Calculated properties

We ran r2SCAN meta-GGA on η-AuSn4 (space group Ccce, no. 68) ((001) in-plane biaxial strain of -1%) and found that its theoretical energy gap is 0.0 eV.
When triclinic CaLa3Pt2Si2 (space group P1, no. 1) is calculated with BLYP, the theoretical energy gap is 0.0 eV.